DFT results

Al2SbAs in P-4m2, superlattice with 1/1 periodicity; PET-OMAD-S (machine-learned potential); ΔE_f -0.2 eV/atom